First-principles data

[LDA (VWN)] N2TaW (Pmm2): density of states within about 0.4 eV of the Fermi level = 0.390 states/eV per atom